Calculations on Ag substituting for Au (next to 2 Au, 2 In and 3 Sn) in Au4InSn2 in Pbam (1 in 16) with MS1 (remark: doubtful) yield an average DOS within approximately ±0.4 eV of the Fermi level of 0.304 states/eV per atom.
Calculations on Ta4Nb2Si2C7P in Pm (close pair) with DFT-PBEsol (remark: doubtful: the cells may differ in a second way, such as a distortion that only some of them made, so their differences needn't come from the stated change) yield an energy of the pair relative to the two isolated defects of -4.003 eV.
Calculations on an isolated sheet of Ge₂Si₁₀H₃ (H → Br in the outermost H layer) with DFT-PBEsol yield a mean nearest-neighbor separation of 2.311 Å, a distance between the outermost atomic planes of 14.93 Å and a separation between a replacement atom and the closest atom in the rest of the thin film of 2.218 Å.
With r2SCAN+SOC, we obtain for the (101) surface plane of WGe₂ (tungsten germanide) in I4/mmm (6.1 Å thin film) a surface energy per unit area of 1.63 J/m2.